Calculated properties

OsKH2Br8 (P-1) by r2SCAN+rVV10 -> electron mass (at 19° from [1−10]) 6.3 m_e, electron mass (at 20° from [110]) 13 m_e, electron mass (at 10° from c) 30 m_e
PuCa2TlBr8 (P2/m) by r2SCAN+rVV10 -> distance to the next valence band of its spin 0.13 eV, distance to the valence top of the other spin 0.51 eV